formula; space group; system; theory; remark; result; expt.
Li2BC2; No. 139; -; optB88-vdW; -; DOS near EF (about ±0.2 eV) 0.265 states/eV per atom; -
LaNi2Ge2; No. 139; -; PBEsol; -; DOS near EF (about ±0.2 eV) 0.787 states/eV per atom; -
W2PtNi; No. 47; +1.5% (001) biaxial strain; PBEsol; -; "DOS near EF (about ±0.2 eV) 0.797 states/eV per atom; ⟨vF⟩ 3.574 10⁵ m/s; average in-plane stress (tensile positive) 8.977 GPa"; -
romarchite (stannous oxide); -; -1.2% (001) biaxial strain; r2SCAN+D3(BJ); -; "DOS near EF (about ±0.2 eV) 0.042 states/eV per atom; energy relative to the unstrained structure 3.396 meV/atom; average in-plane stress (tensile positive) -2.416 GPa"; -
Mg7Sn; P-6m2; on the lattice of Mg7Al; PBEsol; -; DOS near EF (about ±0.2 eV) 0.449 states/eV per atom; -
YNi2P2; I4/mmm; on the lattice of YNi2Si2; PBE; -; DOS near EF (about ±0.2 eV) 0.340 states/eV per atom; -
TiNbSiGe; No. 25; +2% (001) biaxial strain; PBEsol; -; "DOS near EF (about ±0.2 eV) 0.579 states/eV per atom; energy relative to the unstrained structure 12.35 meV/atom; average in-plane stress (tensile positive) 6.131 GPa"; -
MnCoPtNi; Pmmm; -; PBE; -; "DOS near EF (about ±0.2 eV) 1.090 states/eV per atom; ⟨vF⟩ 2.582 10⁵ m/s; near-EF spin polarization 32.93 %; largest atomic spin magnetic moment 2.918 μB"; -
VNbO4; No. 65; +3% biaxial strain in (001), no Poisson relaxation; PBEsol; -; "DOS near EF (about ±0.2 eV) 0.531 states/eV per atom; near-EF spin polarization 80.95 %; largest atomic spin magnetic moment 1.532 μB; energy relative to the unstrained structure 27.53 meV/atom; average in-plane stress (tensile positive) 13.10 GPa"; -
Nb2MoN3; No. 187; cell parameters taken from W2MoN3; WC; -; DOS near EF (about ±0.2 eV) 0.354 states/eV per atom; -
In3GaP4; No. 217; -; LDA; -; DOS near EF (about ±0.2 eV) 0.388 states/eV per atom; -
CsCl-type YZn; -; -; r2SCAN; -; "DOS near EF (about ±0.2 eV) 0.914 states/eV per atom; ⟨vF⟩ 3.794 10⁵ m/s"; -
CoPtPdNi; No. 99; -; WC; -; "DOS near EF (about ±0.2 eV) 1.175 states/eV per atom; ⟨vF⟩ 3.211 10⁵ m/s; near-EF spin polarization -62.84 %; largest atomic spin magnetic moment 1.976 μB"; -
Ti2CuZnSi4; No. 115; -; PBEsol; -; DOS near EF (about ±0.2 eV) 0.203 states/eV per atom; -
Ru (ruthenium metal); -; under 4 GPa; PBE; -; "DOS near EF (about ±0.2 eV) 0.785 states/eV per atom; ⟨vF⟩ 6.652 10⁵ m/s"; -
Pb2GeSi5; No. 35; uniaxially strained by -0.8% along [001]; PBE; doubtful; DOS near EF (about ±0.2 eV) 0.062 states/eV per atom; -
1T-platinum diselenide; No. 164; +1.5% biaxial strain in (0001), no Poisson relaxation; PBE+D3(BJ); -; "DOS near EF (about ±0.2 eV) 0.248 states/eV per atom; energy relative to the unstrained structure 6.763 meV/atom; average in-plane stress (tensile positive) 3.551 GPa"; -
HfMoC2; No. 123; cell parameters taken from HfTiC2; PBEsol; -; "DOS near EF (about ±0.2 eV) 0.404 states/eV per atom; ⟨vF⟩ 6.611 10⁵ m/s"; -
TiWCB; No. 160; cell parameters taken from TiWCN; PBEsol; -; "DOS near EF (about ±0.2 eV) 0.348 states/eV per atom; ⟨vF⟩ 4.736 10⁵ m/s"; -
HfN; Fm-3m; on the lattice of TiN; PBE; -; "DOS near EF (about ±0.2 eV) 0.252 states/eV per atom; ⟨vF⟩ 12.43 10⁵ m/s; Hill shear modulus 253.1 GPa; Hill-averaged Young's modulus 658.8 GPa; stiffness matrix element C11 1256 GPa; stiffness matrix element C12 201.7 GPa"; "unstrained HfN (NaCl type, Fm-3m): Young's modulus 464 GPa; unstrained HfN (rock salt, Fm-3m): shear modulus 174 GPa"
In2AsSb; No. 123; -; PBE; -; "DOS near EF (about ±0.2 eV) 0.585 states/eV per atom; ⟨vF⟩ 7.866 10⁵ m/s"; -
HfMoN2; No. 187; -; PBEsol; -; "DOS near EF (about ±0.2 eV) 0.433 states/eV per atom; ⟨vF⟩ 4.731 10⁵ m/s"; -
Ti2VTa2C5; No. 166; +1.5% biaxial strain in (0001), no Poisson relaxation; PBE; doubtful: the k-mesh, or the interpolation on it, may be too coarse; DOS near EF (about ±0.2 eV) 0.366 states/eV per atom; -
GeSi3C3Sn; Pm; -1.6% biaxial strain in the (010) plane; PBE+D3(BJ); -; DOS near EF (about ±0.2 eV) 0.060 states/eV per atom; -